Computed values

formula & symmetry & case & method & remark & result \\
\hline
Tl3TaSe4 & I-43m & on the lattice of Tl3TaS4 & SOGGA11 & without LO-TO splitting & highest optical phonon frequency at Γ 276 1/cm \\
Al$_5$NbRh$_4$ & P4/mmm, #123 & - & BEEF-vdW & - & atomic volume 14 Å3/atom \\